Relaxed structures from a DFT study of these cases:
- an O vacancy with added F near the interface of SiO2 on GaN(1-100)
- an O vacancy near the interface of SiO2 on GaN(1-100)

They can include metastable forms and reference structures, such as a clean host or a free molecule. Learned potentials proposed many of the starting structures, and made any amorphous part.

A periodic cell (FGa80H4N80O70Si35, net moment 1 μB), relaxed in r2SCAN:
270
Lattice="12.7344 0 0 0 10.3688 0 -0.7418 0.9081 25.2844" pbc="T T T"
N 10.888 4.701 0.396
Ga 10.864 2.703 0.582
N 4.562 4.83 0.624
Ga 10.924 7.931 0.641
Ga 1.379 8.036 0.616
N 1.448 10.03 0.631
Ga 1.386 2.805 0.689
N 7.709 4.597 0.689
N 1.389 4.751 0.668
Ga 7.712 7.989 0.732
Ga 4.57 2.877 0.806
Ga 4.537 8.048 0.815
Ga 7.704 2.676 0.905
N 10.913 9.832 0.949
N 4.584 10.005 0.859
N 7.645 9.953 0.969
Ga 9.332 5.35 1.541
Ga 12.472 5.415 1.473
Ga 12.559 0.264 1.559
N 12.486 2.204 1.567
Ga 2.96 5.479 1.597
N 9.334 7.3 1.626
N 12.54 7.362 1.594
Ga 9.31 0.223 1.717
Ga 2.964 0.279 1.72
N 2.958 2.231 1.689
N 9.369 2.159 1.719
Ga 6.158 5.409 1.654
N 6.131 7.348 1.713
N 2.906 7.417 1.682
N 6.094 2.202 1.829
Ga 6.104 0.263 1.876
Ga 12.493 2.829 3.419
N 2.963 4.809 3.436
N 9.34 4.772 3.416
N 12.496 4.787 3.352
Ga 12.524 8.005 3.429
N 12.534 9.971 3.423
Ga 9.352 2.82 3.517
Ga 2.954 2.856 3.509
N 6.144 4.795 3.496
Ga 2.931 8.022 3.512
Ga 6.142 7.993 3.541
Ga 9.341 7.975 3.465
N 9.333 9.932 3.536
N 2.953 9.98 3.524
Ga 6.139 2.849 3.606
N 6.126 9.942 3.641
Ga 1.344 5.429 4.342
Ga 10.935 5.422 4.346
Ga 10.948 0.223 4.389
Ga 1.351 0.253 4.405
N 1.342 2.208 4.381
N 7.761 2.185 4.449
N 10.944 2.18 4.407
Ga 4.539 5.441 4.404
Ga 7.761 5.421 4.389
N 1.346 7.378 4.421
N 4.525 7.384 4.439
N 7.756 7.365 4.424
N 10.947 7.371 4.389
Ga 4.524 0.248 4.481
Ga 7.756 0.226 4.465
N 4.525 2.202 4.46
Ga 1.354 2.84 6.221
Ga 10.931 2.831 6.234
N 1.359 4.793 6.193
N 4.554 4.796 6.242
N 7.756 4.786 6.231
N 10.931 4.787 6.197
Ga 10.949 8.011 6.234
N 1.365 9.973 6.236
N 10.943 9.964 6.231
Ga 4.547 2.844 6.276
Ga 7.759 2.833 6.271
Ga 1.364 8.018 6.257
Ga 4.538 8.018 6.278
Ga 7.753 8.01 6.262
N 4.537 9.968 6.293
N 7.752 9.961 6.286
N 2.943 2.198 7.147
Ga 2.946 5.434 7.14
Ga 12.512 5.429 7.145
N 6.156 2.197 7.166
N 9.349 2.194 7.181
N 12.51 2.193 7.153
Ga 6.161 5.429 7.152
Ga 9.351 5.423 7.152
N -0.207 7.38 7.204
N 2.945 7.385 7.208
N 6.143 7.379 7.171
N 9.361 7.373 7.157
Ga 2.943 10.613 7.179
Ga 6.145 10.609 7.171
Ga 9.357 10.607 7.163
Ga 12.519 10.607 7.164
Ga -0.228 2.839 8.978
Ga 2.959 2.841 8.968
Ga 6.165 2.844 8.994
Ga 9.339 2.837 9.02
N -0.221 4.795 8.986
N 2.954 4.797 8.971
N 6.17 4.796 8.992
N 9.351 4.787 8.994
Ga 6.142 8.019 9.009
Ga 9.369 8.019 8.987
N -0.208 9.967 8.995
N 2.955 9.972 9.003
N 6.144 9.968 8.992
N 9.351 9.974 8.993
Ga -0.182 8.02 9.056
Ga 2.953 8.028 9.062
N 1.367 2.18 9.853
N 4.565 2.188 9.864
N 10.93 2.202 9.935
Ga 4.557 5.444 9.875
Ga 7.769 5.41 9.935
Ga 10.931 5.417 9.943
Ga 1.369 5.458 9.906
N 7.765 7.362 9.86
N 10.952 7.37 9.948
Ga 1.376 10.585 9.939
Ga 4.551 10.598 9.915
Ga 7.737 10.629 9.879
Ga 10.943 10.612 9.911
N 7.74 2.216 9.954
N 4.549 7.393 9.981
N 1.398 7.402 10.078
Ga 1.381 2.875 11.629
Ga 7.779 8.041 11.644
Ga 4.558 2.85 11.663
N 1.365 4.838 11.714
N 4.564 4.808 11.678
N 4.536 9.964 11.734
N 7.726 9.986 11.677
N 10.949 9.957 11.725
Ga 7.716 2.839 11.818
Ga 10.941 2.854 11.77
N 7.791 4.781 11.798
N 10.914 4.8 11.79
Ga 4.58 8.03 11.844
Ga 10.962 8.01 11.769
N 1.387 9.936 11.759
Ga 1.415 8.017 12.012
N 2.954 2.23 12.509
N -0.162 2.151 12.593
N 9.341 2.153 12.643
N 6.257 7.341 12.608
N 9.328 7.428 12.646
Ga 9.329 10.589 12.598
N 6.094 2.146 12.728
Ga -0.211 5.373 12.746
Ga 2.986 5.416 12.656
Ga 6.15 5.386 12.65
Ga -0.201 10.552 12.689
Ga 2.961 10.619 12.719
Ga 6.139 10.552 12.672
Ga 9.354 5.447 12.797
N -0.238 7.327 12.902
N 3.108 7.376 13.102
H 9.378 2.429 13.627
Si 0.034 2.759 14.224
Si 2.892 2.861 14.153
O -0.176 4.343 14.246
O 2.881 4.449 14.156
O 5.981 4.422 14.182
O 6.113 9.542 14.195
O 9.167 9.778 14.194
H 2.879 10.287 14.194
Si 5.753 2.849 14.332
Si 6.386 7.968 14.256
Si 9.229 8.183 14.256
O -0.22 9.624 14.266
Si 12.161 8.083 14.508
O 9.547 5.04 14.563
O 1.504 2.283 14.754
O 4.27 2.352 14.816
O 5.221 7.08 14.944
Si 3.646 7.497 14.876
O 7.843 7.593 14.889
O 10.618 7.761 14.94
O 11.626 1.93 15.016
O 6.669 2.188 15.45
O 0.19 7.393 15.743
O 3.714 8.936 15.667
O 2.856 6.471 15.833
Si 9.434 4.74 16.14
O 7.953 4.198 16.461
Si 11.414 2.307 16.573
O 10.455 3.578 16.614
Si 7.324 2.77 16.802
O 8.348 1.58 17.08
O 0.137 2.688 17.148
O 9.693 5.92 17.209
Si 3.949 9.186 17.27
O 10.839 1.069 17.434
Si 0.145 7.63 17.358
Si 2.815 6.445 17.465
O 0.49 9.203 17.527
O 2.874 10.334 17.657
O 1.273 6.612 17.933
O 3.659 7.739 17.953
O 5.346 9.633 17.981
O 6.396 3.016 18.082
O 3.491 5.138 18.124
Si 9.402 1.15 18.185
O 11.513 7.397 18.167
Si 1.508 10.017 18.467
Si 10.157 6.621 18.581
Si 0.523 2.529 18.708
O 8.981 10.099 18.74
O 0.896 1.003 19.044
O 1.717 3.507 19.035
O 8.936 7.57 19.043
O 9.456 2.298 19.331
O 4.208 2.825 19.326
Si 3.176 4.054 19.295
Si 5.791 2.583 19.505
O 12.008 3 19.58
Si 5.66 9.87 19.584
O 1.867 9.02 19.666
O 6.09 1.038 19.807
Si 8.565 8.949 19.773
O 10.483 5.728 19.911
O 6.96 8.997 20.046
Si 10.716 2.447 20.348
O 4.33 9.606 20.5
O 6.396 3.427 20.749
O 11.071 0.937 20.813
O 3.206 4.701 20.767
Si 2.945 8.799 20.831
O 3.382 7.265 20.915
O 8.248 5.264 21.146
O 9.494 9.143 21.098
Si 9.868 5.132 21.293
O 5.552 5.838 21.264
O 10.4 3.611 21.424
Si 3.941 5.904 21.518
Si 6.757 4.776 21.551
Si 10.771 9.967 21.688
O 12.069 8.988 21.788
F 8.714 1.964 22.114
O 2.072 9.167 22.138
O 10.378 5.825 22.702
Si 0.594 9.283 22.802
O 3.485 5.794 23.085
O 10.398 10.583 23.138
O 6.783 4.656 23.179
O 0.262 10.851 23.158
Si 9.325 1.366 23.456
O 2.573 0.889 23.873
O 8.273 6.643 23.948
O 8.076 10.812 23.929
O 5.344 11.009 23.93
Si 9.881 6.5 24.093
O 5.625 6.786 24.108
Si 6.916 5.857 24.247
O 0.575 8.412 24.162
Si 1.041 1.284 24.291
O 9.92 2.499 24.416
O 0.726 2.848 24.376
Si 4.034 6.613 24.357
O 10.445 7.967 24.353
Si 3.972 1.288 24.531
O 3.485 8.097 24.523
H 6.929 8.683 24.517
Si 6.771 1.075 24.605
O 6.939 2.652 24.649
O 4.051 2.883 24.553
H 0.678 6.003 24.988

A periodic cell (FGa80H4N80O70Si35, net moment 1 μB), relaxed in r2SCAN:
270
Lattice="12.7344 0 0 0 10.3688 0 -0.7418 0.9081 25.2844" pbc="T T T"
N 10.908 4.678 0.413
Ga 10.928 2.702 0.578
N 4.589 4.834 0.622
Ga 10.957 7.91 0.646
Ga 1.423 8.032 0.618
N 10.888 9.862 0.633
N 1.491 10.023 0.605
Ga 1.425 2.784 0.686
N 7.727 4.594 0.693
N 1.415 4.737 0.668
Ga 7.76 8 0.693
Ga 4.616 2.876 0.799
Ga 4.575 8.055 0.814
N 4.648 10.007 0.832
Ga 7.755 2.681 0.936
N 7.721 9.968 0.906
Ga 12.544 0.222 1.494
Ga 9.353 5.343 1.541
Ga 12.498 5.406 1.467
N 12.532 2.173 1.57
Ga 6.187 5.414 1.65
Ga 2.987 5.471 1.595
N 9.365 7.292 1.623
N 12.573 7.359 1.586
Ga 9.376 0.191 1.711
Ga 3.012 0.274 1.697
N 9.431 2.136 1.718
N 3.004 2.225 1.682
N 2.946 7.412 1.682
N 6.183 7.357 1.689
Ga 6.175 0.256 1.839
N 6.136 2.195 1.83
N 12.516 4.774 3.346
Ga 12.523 2.812 3.41
N 2.984 4.801 3.434
N 9.359 4.76 3.415
Ga 12.545 7.995 3.422
N 12.543 9.959 3.372
Ga 2.982 2.846 3.502
Ga 9.389 2.807 3.513
N 6.165 4.791 3.492
Ga 2.957 8.016 3.508
Ga 6.175 7.989 3.525
Ga 9.366 7.958 3.461
N 9.369 9.916 3.518
N 2.981 9.974 3.503
Ga 6.166 2.842 3.604
N 6.164 9.938 3.613
Ga 1.362 5.42 4.337
Ga 10.956 5.408 4.342
Ga 1.365 0.241 4.369
Ga 7.788 0.218 4.45
Ga 10.977 0.212 4.377
N 1.37 2.197 4.376
N 7.792 2.177 4.444
N 10.976 2.169 4.409
Ga 4.56 5.435 4.4
Ga 7.781 5.412 4.388
N 1.368 7.371 4.413
N 4.556 7.379 4.427
N 7.78 7.356 4.421
N 10.971 7.358 4.387
Ga 4.555 0.24 4.458
N 4.553 2.195 4.456
Ga 1.368 2.83 6.215
Ga 10.946 2.823 6.233
N 1.367 4.786 6.19
N 4.566 4.79 6.239
N 7.768 4.778 6.231
N 10.94 4.779 6.197
Ga 1.375 8.013 6.249
Ga 10.961 8.002 6.231
N 1.372 9.968 6.212
N 10.956 9.956 6.221
Ga 4.56 2.836 6.272
Ga 7.775 2.825 6.268
Ga 4.554 8.012 6.267
Ga 7.767 8.004 6.257
N 4.552 9.962 6.275
N 7.767 9.955 6.275
N 2.955 2.191 7.143
Ga 2.955 5.428 7.133
Ga 12.519 5.423 7.143
N -0.211 2.187 7.153
N 6.17 2.191 7.163
N 9.363 2.188 7.183
Ga 6.172 5.422 7.151
Ga 9.361 5.416 7.154
N -0.196 7.374 7.203
N 2.957 7.38 7.199
N 6.156 7.373 7.168
N 9.372 7.368 7.159
Ga -0.203 10.601 7.155
Ga 2.951 10.606 7.159
Ga 6.157 10.602 7.16
Ga 9.369 10.6 7.157
Ga -0.228 2.836 8.977
Ga 2.958 2.834 8.964
Ga 6.166 2.838 8.992
Ga 9.341 2.834 9.021
N -0.228 4.793 8.988
N 2.953 4.792 8.966
N 6.173 4.791 8.993
N 9.35 4.784 8.999
Ga 6.143 8.014 9.006
Ga 9.368 8.015 8.989
N -0.211 9.965 8.988
N 2.951 9.968 8.988
N 6.144 9.963 8.983
N 9.35 9.971 8.991
Ga -0.185 8.017 9.055
Ga 2.953 8.023 9.054
N 1.364 2.177 9.855
N 4.563 2.182 9.861
N 10.931 2.204 9.943
Ga 4.558 5.439 9.87
Ga 7.768 5.406 9.943
Ga 1.366 5.456 9.896
N 7.762 7.358 9.865
Ga 1.373 10.582 9.931
Ga 4.546 10.591 9.904
Ga 7.733 10.624 9.876
Ga 10.942 10.613 9.91
N 7.739 2.212 9.956
Ga 10.924 5.416 9.954
N 4.547 7.388 9.976
N 10.949 7.369 9.954
N 1.395 7.401 10.074
Ga 1.363 2.874 11.63
Ga 4.544 2.844 11.659
N 1.347 4.836 11.703
N 4.558 4.8 11.672
Ga 7.76 8.036 11.65
N 4.519 9.957 11.724
N 7.709 9.981 11.675
N 10.938 9.964 11.727
Ga 7.704 2.838 11.82
Ga 10.929 2.858 11.779
N 7.784 4.782 11.812
N 10.893 4.807 11.812
Ga 4.562 8.022 11.841
Ga 10.944 8.017 11.774
N 1.371 9.938 11.755
Ga 1.399 8.018 12.008
N 2.937 2.23 12.509
N -0.178 2.163 12.617
N 9.328 2.154 12.647
Ga 2.971 5.405 12.632
N 6.234 7.335 12.616
Ga 9.312 10.59 12.592
N 6.078 2.14 12.722
Ga -0.22 5.394 12.739
Ga 6.135 5.378 12.659
N 9.309 7.435 12.659
Ga 6.12 10.547 12.666
Ga -0.212 10.562 12.693
Ga 2.948 10.62 12.712
Ga 9.337 5.457 12.834
N -0.258 7.345 12.909
N 3.079 7.354 13.088
H 9.362 2.417 13.634
O 2.885 4.448 14.139
Si 0.024 2.802 14.24
Si 2.879 2.861 14.155
O -0.159 4.389 14.247
O 5.98 4.405 14.189
O 6.061 9.543 14.193
O 9.134 9.793 14.193
H 2.86 10.306 14.189
Si 5.74 2.832 14.331
Si 6.345 7.972 14.264
Si 9.196 8.198 14.266
O -0.247 9.644 14.277
Si 12.133 8.102 14.516
O 9.487 5.132 14.635
O 1.486 2.309 14.776
O 4.253 2.347 14.817
Si 3.589 7.45 14.864
O 7.806 7.614 14.897
O 5.178 7.084 14.951
O 10.588 7.787 14.956
O 11.589 2.051 15.06
O 6.646 2.134 15.437
O 3.582 8.9 15.622
O 2.819 6.415 15.835
O 0.151 7.4 15.754
Si 9.337 4.798 16.204
O 7.916 4.107 16.457
Si 11.37 2.425 16.616
O 10.453 3.732 16.7
Si 7.268 2.693 16.815
O 8.239 1.469 17.142
Si 3.814 9.17 17.217
O 0.071 2.771 17.258
O 9.405 5.979 17.344
O 10.785 1.136 17.381
Si 0.061 7.583 17.374
Si 2.748 6.41 17.468
O 0.316 9.162 17.609
O 2.71 10.287 17.611
O 1.207 6.582 17.931
O 3.575 7.725 17.931
O 5.222 9.655 17.855
O 6.319 3.008 18.066
Si 9.377 1.067 18.175
O 3.386 5.106 18.168
O 11.439 7.246 18.166
Si 1.382 9.986 18.486
Si 10.076 6.576 18.685
O 9.148 9.961 18.716
Si 0.423 2.521 18.816
O 0.784 0.976 19.069
O 1.62 3.48 19.183
O 9.398 2.196 19.338
O 4.129 2.794 19.314
Si 3.096 4.02 19.346
O 8.98 7.612 19.378
Si 5.713 2.546 19.483
Si 5.595 9.82 19.452
O 5.989 0.991 19.711
O 11.913 2.935 19.735
O 1.789 9.005 19.682
O 6.879 8.874 19.787
O 10.405 5.605 19.958
Si 8.488 9.229 20.016
Si 10.591 2.335 20.423
O 4.301 9.527 20.403
O 6.322 3.381 20.744
O 3.178 4.634 20.829
O 3.296 7.195 20.84
Si 2.926 8.749 20.781
O 10.96 0.843 20.918
F 8.157 10.547 20.96
O 8.156 5.248 21.164
O 5.496 5.828 21.224
O 9.675 8.838 21.17
Si 9.755 5.023 21.344
O 10.103 3.444 21.49
Si 6.667 4.744 21.542
Si 3.894 5.885 21.512
O -0.532 8.946 21.775
Si 10.851 9.845 21.774
O 2.171 9.141 22.149
O 10.355 5.71 22.716
Si 0.698 9.269 22.806
O 3.486 5.828 23.091
O 0.363 10.848 23.123
O 6.675 4.651 23.17
O 10.56 10.374 23.271
O 8.253 10.999 23.845
O 2.663 0.891 23.852
O 8.283 6.574 23.931
O 5.461 11.062 23.892
Si 9.889 6.436 24.1
O 5.649 6.815 24.127
Si 6.906 5.832 24.244
O 0.634 8.408 24.167
Si 9.79 0.995 24.265
Si 1.128 1.282 24.269
O 10.145 2.559 24.349
O 0.81 2.844 24.366
Si 4.056 6.631 24.361
O 10.466 7.893 24.363
Si 6.9 1.149 24.543
Si 4.067 1.297 24.505
O 4.118 2.893 24.544
O 3.508 8.114 24.526
H 7.067 8.707 24.471
O 7.013 2.722 24.657
H 0.706 5.984 24.987

A periodic cell (FGa80H4N80O70Si35, charge +1), relaxed in r2SCAN:
270
Lattice="12.7344 0 0 0 10.3688 0 -0.7418 0.9081 25.2844" pbc="T T T"
N 10.917 4.679 0.413
Ga 10.938 2.704 0.575
N 4.6 4.84 0.621
Ga 10.973 7.914 0.643
Ga 1.432 8.039 0.608
N 10.9 9.863 0.642
N 1.502 10.03 0.609
Ga 1.434 2.791 0.69
N 7.735 4.596 0.697
N 1.424 4.741 0.669
Ga 7.767 8.007 0.729
Ga 4.623 2.882 0.797
Ga 4.577 8.062 0.817
N 4.658 10.011 0.84
Ga 7.765 2.684 0.933
N 7.732 9.965 0.914
Ga 12.556 0.226 1.493
Ga 9.365 5.338 1.535
Ga 12.506 5.409 1.462
N 12.541 2.176 1.575
Ga 6.194 5.412 1.648
Ga 2.995 5.475 1.591
N 9.377 7.291 1.624
N 12.585 7.362 1.588
Ga 9.393 0.195 1.712
Ga 3.019 0.279 1.697
N 9.44 2.137 1.721
N 3.016 2.23 1.686
N 2.953 7.416 1.686
N 6.191 7.359 1.694
Ga 6.182 0.262 1.841
N 6.146 2.198 1.832
N 12.523 4.777 3.347
Ga 12.53 2.816 3.41
N 2.99 4.806 3.436
N 9.366 4.763 3.417
Ga 12.554 7.998 3.42
N 12.55 9.962 3.378
Ga 9.394 2.811 3.514
Ga 2.988 2.851 3.503
N 6.17 4.794 3.495
Ga 2.96 8.02 3.509
Ga 6.178 7.994 3.533
Ga 9.373 7.962 3.466
N 9.375 9.918 3.524
N 2.987 9.977 3.508
Ga 6.173 2.847 3.606
N 6.171 9.941 3.619
Ga 1.368 5.423 4.336
Ga 10.963 5.409 4.341
Ga 1.371 0.245 4.371
Ga 10.986 0.216 4.378
N 1.376 2.2 4.38
N 7.798 2.179 4.448
N 10.982 2.171 4.412
Ga 4.564 5.436 4.4
Ga 7.788 5.413 4.387
N 1.373 7.374 4.418
N 4.56 7.382 4.43
N 7.786 7.358 4.421
N 10.977 7.359 4.388
Ga 4.56 0.245 4.459
Ga 7.795 0.223 4.451
N 4.56 2.197 4.459
Ga 1.369 2.834 6.216
Ga 10.947 2.827 6.235
N 1.37 4.788 6.192
N 4.568 4.793 6.241
N 7.771 4.781 6.232
N 10.943 4.781 6.199
Ga 10.962 8.003 6.233
N 1.375 9.97 6.218
N 10.959 9.957 6.226
Ga 4.563 2.841 6.275
Ga 7.778 2.828 6.271
Ga 1.376 8.014 6.251
Ga 4.555 8.014 6.271
Ga 7.769 8.005 6.261
N 4.555 9.964 6.28
N 7.769 9.956 6.278
N 2.958 2.193 7.146
Ga 2.957 5.43 7.134
Ga 12.522 5.424 7.144
N -0.208 2.188 7.156
N 6.172 2.192 7.165
N 9.366 2.189 7.185
Ga 6.175 5.424 7.152
Ga 9.364 5.417 7.156
N -0.194 7.376 7.204
N 2.959 7.382 7.201
N 6.158 7.375 7.168
N 9.373 7.369 7.16
Ga -0.2 10.604 7.157
Ga 2.954 10.61 7.159
Ga 6.161 10.607 7.159
Ga 9.373 10.603 7.16
Ga -0.233 2.838 8.981
Ga 2.957 2.839 8.968
Ga 6.168 2.841 8.995
Ga 9.34 2.835 9.025
N -0.228 4.792 8.989
N 2.951 4.793 8.969
N 6.172 4.791 8.994
N 9.349 4.784 9.001
Ga 6.143 8.011 9.008
Ga 9.366 8.014 8.993
N -0.211 9.963 8.995
N 2.951 9.967 8.995
N 6.143 9.962 8.985
N 9.35 9.97 8.992
Ga -0.189 8.013 9.058
Ga 2.951 8.021 9.057
N 1.364 2.176 9.857
N 4.563 2.182 9.862
N 10.929 2.202 9.944
Ga 4.558 5.437 9.872
Ga 7.767 5.404 9.948
Ga 1.363 5.455 9.9
N 7.759 7.357 9.867
Ga 1.371 10.586 9.929
Ga 4.55 10.597 9.897
Ga 7.736 10.625 9.877
Ga 10.938 10.612 9.915
N 7.739 2.211 9.958
Ga 10.924 5.414 9.958
N 4.546 7.387 9.974
N 10.946 7.368 9.957
N 1.392 7.4 10.075
Ga 1.351 2.874 11.635
Ga 4.549 2.844 11.665
N 1.342 4.83 11.706
N 4.554 4.797 11.673
Ga 7.754 8.03 11.656
N 4.519 9.95 11.723
N 7.706 9.976 11.672
N 10.932 9.958 11.729
Ga 7.703 2.836 11.826
Ga 10.924 2.857 11.784
N 7.779 4.778 11.813
N 10.893 4.803 11.811
Ga 4.558 8.01 11.842
Ga 10.937 8.008 11.782
N 1.368 9.932 11.765
Ga 1.39 8.004 12.016
N 2.934 2.219 12.506
N -0.183 2.156 12.616
N 9.325 2.15 12.649
Ga 2.966 5.398 12.634
N 6.224 7.329 12.62
Ga 9.308 10.587 12.598
N 6.077 2.135 12.725
Ga 6.133 5.371 12.668
N 9.3 7.432 12.66
Ga 6.129 10.546 12.67
Ga -0.226 10.56 12.7
Ga 2.951 10.628 12.668
Ga -0.228 5.386 12.753
Ga 9.335 5.453 12.837
N -0.264 7.338 12.915
N 3.066 7.35 13.074
H 9.359 2.413 13.637
O 2.879 4.438 14.138
Si 0.018 2.783 14.249
Si 2.873 2.853 14.16
O 5.962 4.393 14.191
O 6.043 9.54 14.187
O 9.107 9.789 14.192
H 2.896 10.257 14.169
Si 5.736 2.818 14.344
O -0.152 4.37 14.251
Si 6.329 7.969 14.272
Si 9.181 8.194 14.271
O -0.234 9.638 14.274
Si 12.125 8.1 14.529
O 9.518 5.122 14.621
O 1.486 2.281 14.768
O 4.244 2.324 14.81
Si 3.56 7.453 14.855
O 7.79 7.606 14.896
O 5.149 7.096 14.956
O 10.578 7.796 14.951
O 11.591 2.019 15.062
O 6.629 2.112 15.45
O 3.534 8.929 15.576
O 2.779 6.426 15.818
O 0.132 7.408 15.772
Si 9.357 4.78 16.193
O 7.937 4.073 16.399
Si 11.37 2.393 16.624
O 10.47 3.71 16.683
Si 7.275 2.683 16.819
O 8.222 1.448 17.165
Si 3.773 9.202 17.188
O 0.079 2.728 17.255
O 9.411 5.955 17.314
O 10.768 1.119 17.393
Si 0.016 7.59 17.398
Si 2.715 6.426 17.457
O 0.271 9.17 17.629
O 2.653 10.301 17.575
O 5.181 9.701 17.807
O 1.181 6.599 17.939
O 3.555 7.747 17.883
O 6.338 3.054 18.065
Si 9.364 1.049 18.2
O 3.365 5.126 18.152
O 11.39 7.255 18.169
Si 1.351 9.989 18.492
Si 10.009 6.59 18.685
O 9.154 9.95 18.745
Si 0.42 2.517 18.823
O 0.777 0.975 19.106
O 1.62 3.478 19.175
O 4.141 2.827 19.304
Si 3.09 4.038 19.335
O 8.894 7.571 19.326
O 9.383 2.187 19.357
Si 5.589 9.846 19.403
Si 5.724 2.569 19.473
O 6.008 1.009 19.667
O 11.9 2.943 19.722
O 6.845 8.86 19.706
O 1.797 8.998 19.666
O 10.382 5.588 19.934
Si 8.498 9.108 19.982
Si 10.586 2.344 20.429
O 4.296 9.572 20.365
O 6.327 3.379 20.755
O 3.166 4.666 20.814
O 3.332 7.23 20.844
Si 2.939 8.777 20.767
O 10.956 0.865 20.948
F 8.071 10.375 21.001
O 8.155 5.255 21.192
O 5.503 5.829 21.226
O 9.715 8.84 21.165
Si 9.757 5.03 21.33
O 10.103 3.453 21.498
Si 6.669 4.744 21.548
Si 3.903 5.902 21.501
O -0.512 8.967 21.77
Si 10.852 9.845 21.769
O 2.189 9.174 22.138
O 10.359 5.718 22.711
Si 0.714 9.289 22.794
O 3.506 5.839 23.087
O 0.375 10.866 23.126
O 6.662 4.659 23.185
O 10.586 10.363 23.287
O 2.676 0.896 23.862
O 8.29 6.592 23.947
O 8.268 10.985 23.855
O 5.475 11.053 23.902
Si 9.9 6.439 24.089
O 5.666 6.845 24.146
Si 6.913 5.842 24.244
O 0.657 8.424 24.159
Si 9.81 0.988 24.263
Si 1.141 1.293 24.269
O 10.156 2.554 24.356
O 0.829 2.855 24.373
Si 4.068 6.643 24.355
O 10.486 7.89 24.373
Si 6.915 1.145 24.541
Si 4.082 1.297 24.508
O 3.515 8.124 24.53
H 7.1 8.706 24.492
O 4.146 2.892 24.551
O 7.036 2.717 24.659
H 0.716 5.983 24.985
